First-principles data

ZrTi₆Sb₆ [#191] / r2SCAN meta-GGA / perceptual lightness L* 76 / CIE a* 0.00 / colour coordinate b* 2 / C* 2
SrPtGe₃ [#107] / r2SCAN meta-GGA / perceptual lightness L* 75 / CIE a* 4 / colour coordinate b* -1 / C* 4
Ba₂ScO₄ [#139] / r2SCAN meta-GGA / perceptual lightness L* 35 / CIE a* 35 / colour coordinate b* 10 / C* 36
Ir₃Ga₇ [#229] / r2SCAN meta-GGA / perceptual lightness L* 63 / CIE a* 7 / colour coordinate b* -5 / C* 9
Ta₃Mn₄Ga [#123] / r2SCAN meta-GGA / perceptual lightness L* 79 / CIE a* 0.00 / colour coordinate b* 2 / C* 2
La2Au3Al4Sb [P-4m2] / r2SCAN meta-GGA / perceptual lightness L* 78 / CIE a* -1 / colour coordinate b* -1 / C* 1
MoIr [#123] / r2SCAN meta-GGA / perceptual lightness L* 83 / CIE a* -1 / colour coordinate b* 0.00 / C* 1
Na₂Mg₂F₇ [#227] / r2SCAN meta-GGA / perceptual lightness L* 2 / CIE a* 3 / colour coordinate b* -7 / C* 7
CaRuSb₂ [#129] / r2SCAN meta-GGA / perceptual lightness L* 78 / CIE a* -1 / colour coordinate b* 4 / C* 4
Ba₅PbI₄ [#87] / r2SCAN+rVV10 / perceptual lightness L* 55 / CIE a* 2 / colour coordinate b* 5 / C* 5
Ag₇Zn₂Al₂ [#44] / r2SCAN meta-GGA / perceptual lightness L* 86 / CIE a* 3 / colour coordinate b* 4 / C* 5
ordered YTa₀.₅Nb₀.₅Ge [#115] / r2SCAN meta-GGA / perceptual lightness L* 74 / CIE a* 2 / colour coordinate b* -3 / C* 4
TaGeSi [#129] / r2SCAN meta-GGA / perceptual lightness L* 72 / CIE a* -1 / colour coordinate b* -4 / C* 5
NbCoRuZn [#216] / r2SCAN meta-GGA / perceptual lightness L* 79 / CIE a* 3 / colour coordinate b* -2 / C* 4
NiGe₂ [#64] / r2SCAN meta-GGA / perceptual lightness L* 80 / CIE a* -2 / colour coordinate b* 0.00 / C* 2
SrPt₂Bi₄ [#136] / r2SCAN+rVV10 / perceptual lightness L* 80 / CIE a* 0.00 / colour coordinate b* 6 / C* 6
Mg₂Ag₂Au₅ [#2] / r2SCAN meta-GGA / perceptual lightness L* 90 / CIE a* -1 / colour coordinate b* 15 / C* 15
ScMgSn₂ [#123] / r2SCAN meta-GGA / perceptual lightness L* 82 / CIE a* 1 / colour coordinate b* 4 / C* 4
PdCu₆Zn₂ [#12] / r2SCAN meta-GGA / perceptual lightness L* 86 / CIE a* 5 / colour coordinate b* 12 / C* 13
ScOs₃B₄ [#63] / r2SCAN meta-GGA / perceptual lightness L* 75 / CIE a* -2 / colour coordinate b* 1 / C* 2
YMg₂Au₄In [#166] / r2SCAN meta-GGA / perceptual lightness L* 84 / CIE a* 2 / colour coordinate b* -5 / C* 6
CaMg₇Al₅ [#44] / r2SCAN meta-GGA / perceptual lightness L* 92 / CIE a* 0.00 / colour coordinate b* 0.00 / C* 0.00
YTi₂Nb [#123] / r2SCAN meta-GGA / perceptual lightness L* 77 / CIE a* 1 / colour coordinate b* 0.00 / C* 1
Bi₃TeS₂ [#164] / r2SCAN+rVV10 / perceptual lightness L* 76 / CIE a* 1 / colour coordinate b* -9 / C* 9
Ba₂Eu₂Sb₂O [#139] / r2SCAN+rVV10 / perceptual lightness L* 63 / CIE a* -5 / colour coordinate b* -3 / C* 6
Sc3PdZn8 [R3m] / r2SCAN meta-GGA / perceptual lightness L* 79 / CIE a* 3 / colour coordinate b* 8 / C* 8
YGa [Cmcm] / r2SCAN meta-GGA / perceptual lightness L* 72 / CIE a* 0.00 / colour coordinate b* 6 / C* 6
Mg₃Ga₁₁ [#71] / r2SCAN meta-GGA / perceptual lightness L* 92 / CIE a* 0.00 / colour coordinate b* 0.00 / C* 0.00
CaLaPt₁₀ [#47] / r2SCAN meta-GGA / perceptual lightness L* 84 / CIE a* 0.00 / colour coordinate b* 4 / C* 4
SrRh4Sb2 [P42/mnm] / r2SCAN meta-GGA / perceptual lightness L* 82 / CIE a* 1 / colour coordinate b* 6 / C* 6
Sc2PBr2 [P-3m1] / r2SCAN+rVV10 / perceptual lightness L* 57 / CIE a* -11 / colour coordinate b* 8 / C* 14
CuHfSnS₄ [#74] / r2SCAN meta-GGA / perceptual lightness L* 62 / CIE a* 6 / colour coordinate b* 2 / C* 7